DFT results

LaPSe (Pnma), neutral selenium vacancy, calculated in a cell of 24 atoms
functional: r2SCAN
mean outward shift of the defect site's first shell of neighbours: 0.060 Å
largest shift of a host atom: 0.224 Å

Hf3TiIn(110) surface (Cmcm), film thickness 8.1 Å
functional: r2SCAN
density of states within about 0.2 eV of the Fermi level: 1.292 states/eV per atom

Hf2Ag5Au3 (Amm2)
functional: LDA
density of states within about 0.4 eV of the Fermi level: 0.472 states/eV per atom
energy of mixing from HfAu4 and HfAg4 in the I4/mmm structure: -1.890 meV/atom

BaRuSbO6 (P312), neutral oxygen vacancy, 27-atom host supercell, chemical potentials taken from the elemental phases
functional: HSE06
remark: doubtful: it includes the strain energy of another functional's geometry
defect formation energy: 2.85 eV

monoclinic InVO4 (C2/m), Ge substituting for In (site 2 of 2), 1 in 4
functional: PBEsol
remark: doubtful
net spin moment of the cell: 0.084 μB
largest spin moment on one atom: 0.012 μB

NaCaCoH6 (F-43m), neutral Na vacancy, 36-atom cell
functional: r2SCAN
mean outward shift of the defect site's first shell of neighbours: 0.041 Å
largest shift of a host atom: 0.052 Å

antifluorite Mg2Ge (Fm-3m), As substituting for Mg, 1 in 32
functional: PBEsol
calculated gap between filled and empty levels: 0.000 eV

β-In2S3, lead atom occupying an indium lattice site (site 2 of 3), sublattice concentration 1/16
functional: MACE-MPA-0 (machine-learned potential)
substitution energy: 0.79 eV

Zr2CuZn6 (P-3m1)
functional: HSEsol+SOC
density of states within about 0.2 eV of the Fermi level: 0.437 states/eV per atom

Sc2GeSb2Te7 (P-3m1), neutral germanium antisite on the antimony site, 36-atom host supercell, chemical potentials taken from the elemental phases
functional: r2SCAN
remark: doubtful: it includes the strain energy of another functional's geometry
defect formation energy: 0.39 eV

Hf5Co2Au (I4/mcm), gallium atom occupying a gold lattice site, sublattice concentration 1/4
functional: vdW-DF-cx
density of states within about 0.4 eV of the Fermi level: 1.013 states/eV per atom

TaRu3Co2Al4 (Amm2)
functional: r2SCAN
bulk modulus: 214 GPa

Al4Zr2C5 (R-3m), Bi substituting for Zr, 1 in 6
functional: HISS
density of states within about 0.4 eV of the Fermi level: 0.146 states/eV per atom

Sc3Hf2ZrN6 (C2/m)
functional: optB88-vdW
density of states within about 0.4 eV of the Fermi level: 0.247 states/eV per atom

Sc3Se (Cmcm), (001) surface, 16.9 Å film
functional: LDA
density of states within about 0.2 eV of the Fermi level: 1.199 states/eV per atom

Fe8CoRhPt2 (C2/m)
functional: r2SCAN
density: 10.83 g/cm³
mean distance to the nearest neighbour: 2.506 Å
lattice constant a: 8.217 Å
lattice constant b: 8.219 Å
lattice constant c: 4.977 Å
β of the conventional cell: 114.3 °